First-principles data

1. rhombohedral Sb (space group R-3m, #166), As_Sb defect, substituted fraction x = 1/32: GGA-PBE (remark: doubtful) density of states N(E) averaged over approximately E_F ± 0.4 eV 0.181 states/eV per atom
2. hexagonal ZrTi2C (space group P63/mmc, #194): GGA-PBEsol lattice constant a 3.033 angstrom, lattice constant c 15.21 angstrom